Simulation summary

Calculations on thallium gallium diselenide (TlGaSe2) (C2/m) with r2SCAN+rVV10 yield a crystallographic density Dx of 6.47 g/cm^3 and an E_coh of 3.32 eV per atom. Measurements on TlGaSe2 (C2/c) find a density of 6.4 g/cm³.
Calculations on Y2FeS5 (P-1) with HSE06+D3 yield a theoretical band gap of 0.5 eV.
With PBEsol+DMFT at 600 K with U = 6.2 eV, paramagnetic, we obtain for As2Ba4Cr4HfO8Sc2V2 (P4/mmm) (u: 6.2, double counting: following, bands: pbesol, kelvin: 600) a DMFT-calculated electronic gap of the paramagnet of 0.0 eV, a largest long-lived local moment of the paramagnet along a single axis from dynamical mean-field theory of 2.42 μ_B and a largest DMFT instantaneous on-site magnetic moment (z component) of 3.07 μ_B.
With r2SCAN+rVV10, we obtain for As3InPd3 (P1) a crystallographic density Dx of 8.61 g/cm^3, a formation energy ΔEcp relative to the most competing phases of 129 meV per atom, an E_coh of 3.91 eV per atom and an electronic DOS g(EF) of 0.29 per eV per atom.